DFT results

DFT (r2SCAN) predicts that Zr3TlC (Pm-3m) has a formation energy of -0.53 eV/atom.
r2SCAN+U predicts that Li4NiFe3(PO4)4 (Pm) has a formation energy of -2.34 eV/atom.
DFT (r2SCAN) gives ZrTa9Si6N2 (Amm2) (no spin) a formation energy of -0.81 eV/atom.
r2SCAN+rVV10 predicts that ZrGeTe3 (C2/m) has a formation energy of -0.57 eV/atom.
DFT (r2SCAN) gives Nb54C (P4/mmm) (spin polarization neglected) a formation energy of -0.02 eV/atom.
DFT (r2SCAN) predicts that TaNbO2N2 (P21) has a formation energy of -2.09 eV/atom.
DFT (r2SCAN) predicts that ZrOsAs (Pnma) has a formation energy of -0.71 eV/atom.
DFT (r2SCAN) gives β-ferric molybdate a formation energy of -1.96 eV/atom. Experimentally, Fe2Mo3O12 (P21/c) has a formation enthalpy of -702 kcal/mol, or -1.79 eV/atom (298 K).
DFT (r2SCAN) gives NiIn31S32 (Cm) a formation energy of -0.67 eV/atom.
HSE06+D3 gives PbZnC8O8N12H20Cl4 (P-1) a formation energy of -0.69 eV/atom.
hybrid DFT (HSE06) predicts that MgScAlO4 (P2/m) has a formation energy of -3.25 eV/atom.
hybrid DFT (HSE06) gives Na2CrF4 (P2_1/c) a formation energy of -2.83 eV/atom.
hybrid DFT (HSE06) predicts that Y4Al2O9 (P21/c) has a formation energy of -3.55 eV/atom.
r2SCAN+rVV10 predicts that Cu2InAlSe4 (I-4) has a formation energy of -0.63 eV/atom.
DFT (r2SCAN) gives Y5Sb4S (C2/m) a formation energy of -1.55 eV/atom.
DFT (r2SCAN) gives LuSi (Cmcm) a formation energy of -0.84 eV/atom.
DFT (r2SCAN) gives GdNi2Al (Pmma) a formation energy of -0.49 eV/atom.
DFT (r2SCAN) gives SrY15Au16 (Fm-3m) a formation energy of -0.90 eV/atom.
DFT (r2SCAN) predicts that lanthanum hexaboride (LaB6) (Pm-3m) has a formation energy of -0.63 eV/atom. Measurements on LaB6 (Pm-3m) find a formation enthalpy of -0.5928 eV/atom (298 K, solution calorimetry in Pt).
DFT (r2SCAN) predicts that InWO4 (P2/c) has a formation energy of -2.01 eV/atom.
hybrid DFT (HSE06) predicts that Sr11(CN2)2N6 (P42/mnm) has a formation energy of -0.62 eV/atom.
r2SCAN+rVV10 predicts that CuBe2GaTe4 (I-42m) has a formation energy of -0.37 eV/atom.
DFT (r2SCAN) gives AgCuSe2 (P42/ncm) a formation energy of -0.04 eV/atom.
DFT (r2SCAN) gives Rb2CdGeSe4 (Fddd) a formation energy of -0.87 eV/atom.
DFT (r2SCAN) gives CsNb6S8 (P-3) a formation energy of -1.35 eV/atom.
DFT (r2SCAN) predicts that Sc5Al (Cmcm) has a formation energy of -0.16 eV/atom.
revTPSS predicts that titanium nitride (TiN) has a formation energy of -1.84 eV/atom. As measured, it has a formation enthalpy of -336.6 kJ/mol, or -1.744 eV/atom (face-centred cubic, 298 K).
DFT (r2SCAN) predicts that Sc2CuGa3 (Pmm2) has a formation energy of -0.60 eV/atom.
DFT (r2SCAN) predicts that Sc6TeSe5 (P-6m2) has a formation energy of -1.73 eV/atom.
DFT (r2SCAN) predicts that Mo2AlSi3 (P4mm) has a formation energy of -0.41 eV/atom.
DFT (r2SCAN) gives LaCu4Al6 (P-6m2) a formation energy of -0.37 eV/atom.
DFT (r2SCAN) gives CaAl2C2 (P-3m1) a formation energy of -0.36 eV/atom.